First-principles data

Sr₆N₂BiAs [Fm-3m], constrained to the Sr₆N₂BiSb lattice by mBJ -> calculated smallest direct gap 1.046 eV